{"compound": "NiIrTeO6", "space_group": "P-31c", "method": "DFT-HSE06", "theoretical minimum direct energy gap [eV]": 0.74}
{"compound": "La2NiRhO6", "space_group": "C2/m, #12", "method": "DFT-HSE06", "theoretical minimum direct energy gap [eV]": 1.41}
{"compound": "Tl2U3O8(IO3)4", "space_group": "P-1, #2", "method": "DFT-HSE06", "theoretical minimum direct energy gap [eV]": 3.68, "theoretical energy gap including spin-orbit interaction [eV]": 3.34, "theoretical spin-orbit-corrected direct band-gap energy [eV]": 3.34}
{"compound": "Na3MnPu3S8", "space_group": "R-3m", "method": "DFT-HSE06", "theoretical minimum direct energy gap [eV]": 0.37}
{"compound": "C4H8N6", "space_group": "P2_1/c, #14", "method": "DFT-HSE06", "theoretical minimum direct energy gap [eV]": 4.36, "theoretical energy gap including spin-orbit interaction [eV]": 4.30}
{"compound": "Rb2PrNpO6", "space_group": "Fm-3m", "method": "DFT-HSE06", "remark": "4f levels left out", "theoretical minimum direct energy gap [eV]": 3.17, "theoretical energy gap including spin-orbit interaction [eV]": 2.73, "theoretical spin-orbit-corrected direct band-gap energy [eV]": 2.75}
{"compound": "RbGe2VCl8", "space_group": "P-1, #2", "method": "DFT-HSE06", "theoretical minimum direct energy gap [eV]": 2.44}
{"compound": "C6H6BiCl4N3", "space_group": "P-1, #2", "method": "DFT-HSE06", "theoretical minimum direct energy gap [eV]": 3.96, "theoretical energy gap including spin-orbit interaction [eV]": 3.77, "theoretical spin-orbit-corrected direct band-gap energy [eV]": 3.77}